* Ca₄S₃O in Pm3̄m: DFT-PBEsol mean electronic dielectric constant ε∞ 5.051, n_avg (long-wavelength limit, mean over directions) 2.248, Δn (ne − no) 0.000
* MgIn₂GeN₄ in I4̄: DFT-PBEsol elastic stiffness constant C13 119.5 GPa, elastic stiffness constant C33 200.9 GPa, elastic stiffness constant C44 100.2 GPa, ν (Hill average) 0.297, vL (polycrystal) 6.349 km/s, polycrystalline transverse sound velocity 3.410 km/s